First-principles data

According to r²SCAN + T-matrix and Boltzmann transport, a carbon substitutional on gallium in zincblende gallium(III) phosphide [F-43m, cubic] (1E20 defects/cc, defect charge +1, free-carrier scattering off) (remark: this method missed its lab check on dopants that give free carriers; the defect's scattering is probably a little low) has a lattice thermal conductivity at 300 K (with only the defect's force-constant change) of 68.8 W/(m K).

At the PBEsol (partly with r²SCAN force constants) + T-matrix and Boltzmann transport level, an oxygen substitutional on arsenic in zincblende boron monoarsenide (1 × 10²⁰ defects per cm³ in the -1 charge state, 2 unpaired spins each, oxygen displaced from the lattice site on relaxation, excluding scattering by free carriers) (remark: the same calculation in r2SCAN missed its lab check on dopants that give free carriers; leaves out scattering by the defect's spin or reorientation; from a small supercell, whose images affect the defect strongly) shows a lattice thermal conductivity at 300 K (free paths limited by boundaries to 20 nm) of 16.0 W/(m K), a lattice thermal conductivity at 300 K (free paths limited by boundaries to 100 nm) of 35.5 W/(m K) and a lattice thermal conductivity at 300 K (free paths limited by boundaries to 1000 nm) of 60.2 W/(m K).